First-principles data

formula & case & theory & remark & segregation energy L7 → L1 (negative = favourable) [eV] & segregation energy from the seventh atomic layer to the third atomic layer (negative if favourable) [eV] & ΔE_seg(7→5), negative = favourable [eV] \\
\hline
adsorbate-free GaP(001) in the 2×4 mixed-dimer structure & neutral As atom on P's site, 2.36 nm² surface cell & r²SCAN+rVV10 & this method missed its lab check & -0.33 & -0.15 & -0.06 \\